## transition state for the gas-phase protolysis reaction RuHF4 + H2 → RuH2F3 + HF, doublet reaction channel
ωB97X-D3(BJ) results
remark: spin-contaminated
magnitude of the imaginary frequency: 1412 cm-1
Ru-H distance (additional bond between the two reactants): 1.87 Å
Ru-H Mayer bond order (additional bond between the two reactants): 0.23
total Hirshfeld charge on the first reactant's atoms: -0.12 e
net spin population on the first reactant's atoms: 0.96

## activated complex through which TaH2Cl3 and SiH4 exchange ligands in the gas phase to form TaH3Cl2 and SiH3Cl, singlet-state reaction
ωB97X-D3(BJ) results
magnitude of the imaginary frequency: 231 cm-1
Ta-Si distance (additional bond between the two reactants): 3.17 Å
Ta-Si Mayer bond order (additional bond between the two reactants): 0.23
total Hirshfeld charge on the first reactant's atoms: 0.02 e

## the transition state of the gas-phase silylation MoH2Cp2 + Si2Cl6 → MoH(SiCl3)Cp2 + SiHCl3, singlet path
ωB97X-D3(BJ) results
magnitude of the imaginary frequency: 171 cm-1
total Hirshfeld charge on the first reactant's atoms: 0.63 e

## the transition state of the gas-phase protolysis W(CH3O)2Br3 + CH3OH → W(CH3O)3Br2 + HBr, doublet path
ωB97X-D3(BJ) results
magnitude of the imaginary frequency: 40 cm-1
total Hirshfeld charge on the first reactant's atoms: 0.06 e
net spin population on the first reactant's atoms: 0.92

## the second transition state in the aqueous cleavage of the Y-O bond of YF2(H2O)-OY(OH)2(H2O) (a cluster model of Y2O3) by HF with H3O⁺, 3 further explicit waters, etchant at 1 mol/L, its parts already together, a path on which the metal first binds the new group; at this point: Y-O breaks
B3LYP-D4/C-PCM results
magnitude of the imaginary frequency: 79 cm-1

## second transition state of Sc-O bond rupture in the wet etching of Sc2O3 by aqueous HF2⁻ (cluster model Sc(OH)F(H2O)-OSc(OH)2(H2O)), 3 further explicit waters, etchant at 1 mol/L, a path on which the metal first binds the new group; at this point: Sc-F forms
B3LYP-D4/C-PCM results
magnitude of the imaginary frequency: 114 cm-1

## transition state of the gas-phase abstraction Ir(acac)3 + H → Ir(CH3C(O)CHC(CH2)O)(acac)2 + H2, doublet path; acac: acetylacetonate
ωB97X-D3(BJ) results
magnitude of the imaginary frequency: 1483 cm-1
total Hirshfeld charge on the first reactant's atoms: 0.01 e
net spin population on the first reactant's atoms: 0.55

## transition state of the gas-phase protolysis SiH(N(CH3)2)3 + HI → SiHI(N(CH3)2)2 + HN(CH3)2, singlet PES, step 2/2
ωB97X-D3(BJ) results
magnitude of the imaginary frequency: 88 cm-1
total Hirshfeld charge on the first reactant's atoms: 0.24 e

## activated complex through which BBr3 and SiH(CH3)3 exchange ligands in the gas phase to form BHBr2 and SiBr(CH3)3, singlet-state reaction
ωB97X-D3(BJ) results
magnitude of the imaginary frequency: 155 cm-1
total Hirshfeld charge on the first reactant's atoms: -0.27 e

## gas-phase silylation TS for MoI4 + SiH2Cl2 → Mo(SiHCl2)I3 + HI, via the spin-triplet route
ωB97X-V results
magnitude of the imaginary frequency: 212 cm-1
Mo-H distance (additional bond between the two reactants): 1.86 Å
Mo-H Mayer bond order (additional bond between the two reactants): 0.31
total Hirshfeld charge on the first reactant's atoms: 0.03 e
net spin population on the first reactant's atoms: 2.00

## the first transition state in the aqueous cleavage of the Zr-O bond of Zr(OH)3-OSi(OH)3 (a cluster model of a silicate of Zr) by HF2⁻, 3 further explicit waters, etchant at 1 mol/L, a path on which the metal first binds the new group; at this point: Zr-F forms
B3LYP-D4/C-PCM results
magnitude of the imaginary frequency: 71 cm-1

## transition state of the gas-phase protolysis SiH(CH3)3 + CH3C(O)OH → Si(CH3)3(OC(CH3)(O)) + H2, singlet-state reaction
ωB97X-D3(BJ) results
magnitude of the imaginary frequency: 812 cm-1
Si-H distance (additional bond between the two reactants): 2.21 Å
Si-H Mayer bond order (additional bond between the two reactants): 0.14
total Hirshfeld charge on the first reactant's atoms: 0.04 e